First-principles data

[B3LYP-D4/C-PCM with no outer waters] [Ti(C2H5O7P2)(OH)(H2O)3]⁻(aq), octahedral, doublet, ligand bound by 2 phosphoryl O, protonated at alcohol O and phosphoryl O; ligand, in any protonation state: 1-hydroxyethane-1,1-diphosphonate: minimum Ti–O_phosphoryl distance = 2.014 Å, longest ligand Ti–O(phosphoryl) bond distance = 2.035 Å, Ti–O distance to the hydroxido ligand = 1.866 Å, min. Ti–water bond length = 2.174 Å, longest Ti–OH2 bond length = 2.216 Å